DFT results

When a neutral Au vacancy (next to 4 Au and 2 Sn) in Ca2Au8Sn in P-1 (33-atom cell) is calculated with DFT (PBEsol), the density of states within about 0.4 eV of the Fermi energy is 0.341 states/eV per atom.
We ran DFT (PBEsol) on substitutional Ga on the Si site in SrPdAuSi2 in I-4m2, tetragonal (1 in 10) and found that its density of states within about 0.4 eV of the Fermi energy is 0.446 states/eV per atom.
We ran HSE06 hybrid DFT on Zr3GaC in Cmcm, orthorhombic and found that its density of states within about 0.4 eV of the Fermi energy is 0.485 states/eV per atom.
We ran DFT (PBEsol) on NiCuSn2 in Pmma, orthorhombic and found that its density of states within about 0.4 eV of the Fermi energy is 0.504 states/eV per atom.